Ag5NpO5 [C2/m, #12] by r2SCAN → energy of formation -1.1 eV/atom
V3CrAl [C2/m, #12] by r2SCAN → energy of formation -0.1 eV/atom
MgNiIrSn [I-4m2, #119] by r2SCAN → energy of formation -0.3 eV/atom
YGaAl2 [P4/mmm] by r2SCAN → energy of formation -0.5 eV/atom
Ba3Pd4Ge2 [C2/m] by r2SCAN → energy of formation -0.7 eV/atom
LaCo2Ga2 [P4/nmm, #129] by r2SCAN → energy of formation -0.3 eV/atom
Zr2SiAs3 [P-4m2] by r2SCAN → energy of formation -0.9 eV/atom
CsSi [I41/acd] by r2SCAN → energy of formation -0.2 eV/atom
Au6Zn5Al [C2/m, #12] by r2SCAN → energy of formation -0.2 eV/atom
Au6Zn5Sn [P2/m, #10] by r2SCAN → energy of formation -0.1 eV/atom
NdPmO2Se [P3m1, #156] by r2SCAN → energy of formation -3.3 eV/atom
ZnMnSe2 [R3m] by r2SCAN → energy of formation -0.9 eV/atom
Pd8Al2Sb [Imm2, #44] by r2SCAN → energy of formation -0.6 eV/atom
LiYbNb2O6F [I-4m2, #119] by r2SCAN → energy of formation -3.1 eV/atom
Ni8AlP2 [Immm, #71] by r2SCAN → energy of formation -0.4 eV/atom
K3Hg(NO2)4(NO3) [Pnma, #62] by r2SCAN → energy of formation -0.8 eV/atom
Ca2RhCuGa [Imm2, #44] by r2SCAN → energy of formation -0.5 eV/atom
Hf2NiRh [P21/m, #11] by r2SCAN → energy of formation -0.7 eV/atom
L12 HfPt3 by r2SCAN → energy of formation -1.1 eV/atom; vs lab value: HfPt3 (P63/mmc): formation enthalpy = -513 kJ/mol, or -1.33 eV/atom (298 K)
Sc2RhIrIn4 [Amm2] by r2SCAN → energy of formation -0.6 eV/atom
Sn3SeS3 [Cmcm] by r²SCAN+rVV10 → energy of formation -0.4 eV/atom
YScPdCu [F-43m, #216] by r2SCAN → energy of formation -0.5 eV/atom
Tl2InGaSe4 [I-4, #82] by r²SCAN+rVV10 → energy of formation -0.6 eV/atom
CuCrF5 [C2/m, #12] by r²SCAN+U → energy of formation -2.5 eV/atom
ScNi2Pd [P4/mmm, #123] by r2SCAN → energy of formation -0.5 eV/atom
NbRhTe5 [Cmcm] by r²SCAN+rVV10 → energy of formation -0.4 eV/atom
SrNiBi2 [P4/nmm, #129] by r²SCAN+rVV10 → energy of formation -0.5 eV/atom
BaPdHfSe3 [Cmcm, #63] by r2SCAN → energy of formation -1.5 eV/atom
Y2SiI2 [R-3m, #166] by r²SCAN+rVV10 → energy of formation -1.4 eV/atom
Mg5Rh4Ag [P4/mmm, #123] by r2SCAN → energy of formation -0.4 eV/atom
Ni7Si3 [C2/m, #12] by r2SCAN → energy of formation -0.5 eV/atom
PbPtCrO6 [P-31c, #163] by r2SCAN → energy of formation -1.2 eV/atom